Calculated properties

trigonal Ta<sub>2</sub>ZrC<sub>3</sub> [P-3m1, no. 164], (10-10) face, 5.5 Å film by PET-OMat-S (machine-learned potential) => surface formation energy 3.33 J/m²
ZnWO4 [P2/c], (010) surface, 17.5 Å film by GGA-PBE => surface formation energy 0.25 J/m²
orthorhombic ordered Ta<sub>0.5</sub>Nb<sub>0.5</sub>As<sub>0.5</sub>P<sub>0.5</sub> [Imm2, no. 44], (010) face, 3.4 Å film by GGA-PBEsol (remark: doubtful: it includes the strain energy of another functional's geometry) => surface formation energy 2.07 J/m²
rhombohedral Cu<sub>2</sub>SeBr [R3m, no. 160], (11-20) face, 3.9 Å film by MACE-MPA-0 (machine-learned potential) => surface formation energy 0.17 J/m²
cubic MoCaBa<sub>2</sub>O<sub>6</sub> [Fm-3m, no. 225], (110) face, 12.0 Å film by vdW-DF (remark: doubtful: it includes the strain energy of another functional's geometry) => surface formation energy 1.10 J/m²
monoclinic MoTi [P2<sub>1</sub>/m, no. 11], (001) face, 15.2 Å film by GGA-PBE => surface formation energy 2.21 J/m²
ilmenite-type magnesium metastannate, (0001) face, 18.8 Å film by DFT-LDA => surface formation energy 1.22 J/m²
orthorhombic PdPtSi<sub>2</sub> [Pmc2<sub>1</sub>, no. 26], (010) face, 6.1 Å film by PET-OMat-S (machine-learned potential) => surface formation energy 1.72 J/m²